1. Cu2MgSnTe4 (I-42m): r2SCAN+rVV10 crystallographic density D_x 5.48 g/cc, decomposition energy ΔE_d (compound minus competing phases) 28 meV/atom, E_coh 3.28 eV atom⁻¹
2. Y₃BeGe₂ (Pnma, #62), (1 0 2) face: r2SCAN+rVV10 specific surface energy 1.5 J/m²